{"formula": "wurtzite GaN", "sg": "P63mc", "case": "Sn on Ga's site next to interstitial N, charge 0, C1 but nearly Cs symmetry", "xc": "r2SCAN", "N–N bond length at the defect [Å]": 1.570, "total spin magnetic moment [μB]": 0}
{"formula": "wurtzite AlN", "sg": "P63mc", "case": "Y on Al's site next to interstitial N, charge +3, C1 symmetry", "xc": "PBEsol at r2SCAN's lattice", "remark": "the structure may be metastable in r2SCAN", "shortest N–N bond length at the defect [Å]": 1.260}